Calculated properties

formula	space group	functional	remark	formation energy [eV per atom]
tetragonal AuAlS<sub>2</sub>	I-42d	HSE	-	-0.7
orthorhombic TaCoCuAl	Pmm2	WC	-	-0.1
Mo3NbN4	I4/mmm	GGA-PBEsol	-	-0.5
monoclinic Sr<sub>2</sub>YNbO<sub>6</sub> (strontium yttrium niobate)	C2/m	GGA-PBEsol	-	-3.2
Sb6O8S	R-3	DFT-LDA	-	-1.2
orthorhombic TiCu<sub>2</sub>	Cmcm	PET-OMat-S (machine-learned potential)	-	-0.1
Ta4Si2CN	P-3m1	vdW-DF3-opt1	doubtful: it includes the strain energy of another functional's geometry	-0.6
tetragonal Sc<sub>2</sub>SbSe	P4/mmm	PET-OMAD-S (machine-learned potential)	-	-1.3
tetragonal Hf<sub>2</sub>MoSb	P4/mmm	WC	doubtful: it includes the strain energy of another functional's geometry	-0.3
monoclinic CsK<sub>2</sub>TlCl<sub>4</sub>	P2/m	r²SCAN+D4	-	-2.0
SnSiSe4	I-4	GGA-PBEsol	-	-0.4
monoclinic ordered CdS<sub>0.2</sub>Se<sub>0.2</sub>Te<sub>0.6</sub>	Cm	SevenNet-0 (machine-learned potential)	-	-0.5
tetragonal KBiHf<sub>2</sub>O<sub>6</sub>	P4mm	HSE	-	-2.7
monoclinic ordered Ba<sub>0.5</sub>Sr<sub>0.5</sub>LaI<sub>5</sub>	C2	DFT-LDA	doubtful: it includes the strain energy of another functional's geometry	-1.9
hexagonal HfCuP	P-6m2	MACE-MPA-0 (machine-learned potential)	-	-0.7
Ba4RhAsBr2	P2/m	r²SCAN+D3(BJ)	-	-1.6
monoclinic ordered In<sub>1.5</sub>Ga<sub>0.5</sub>S<sub>2</sub>Te	Cm	HSE	-	-0.5
tetragonal MoPd<sub>6</sub>Al	P4/mmm	GGA-PBEsol	-	-0.4
xenotime YPO4	I41/amd	GGA-PBEsol	-	-3.1
trigonal ordered Ba<sub>0.5</sub>Ca<sub>0.5</sub>ZnSn	P-3m1	AM05	doubtful: it relaxed to a cell whose proportions differ from the given one's by over 8%	-0.5
orthorhombic ordered Ba<sub>2</sub>Sb<sub>0.5</sub>P<sub>0.5</sub>	Cmcm	r²SCAN	-	-1.0
orthorhombic AgIn	Pmma	PET-OMAD-S (machine-learned potential)	-	0.0
Ag3AuAl4	P4/mmm	HSE	doubtful: it includes the strain energy of another functional's geometry	-0.1
TiVNi6	Cmmm	r²SCAN+rVV10	-	-0.3